DFT results

| formula | system | method | remark | ⁷¹Ga QCC (C_Q) [MHz] |
|---|---|---|---|---|
| InGaZnO4 in the amorphous state | Ga atom (bonded to 4 O; 3.01 Å from the defect) at an O vacancy (charge +2; the missing O was bonded to 2 In and 1 Ga; nearest metals In at 2.3 Å, In at 2.5 Å, Ga at 3.0 Å, In at 3.2 Å and Ga at 3.4 Å) | LAK on r2SCAN geometries | such values missed their lab check; a learned potential made the glass | 27.6 |